When a single Al adatom at an A step (with a square microfacet), with Co in every second site of its edge, of Al(111) is calculated with PBEsol (remark: the adatom is metastable, as it's lower once it enters or rearranges the surface; the clean slab's structure differs between functionals; the added element's arrangement is assumed), the shortest distance to an Al atom at the bottom of the step is 2.60 Å, the Bader charge at the foot of the step is 0.03 e and the absolute value of the Hirshfeld magnetic moment at the step's foot is 0.00 μB.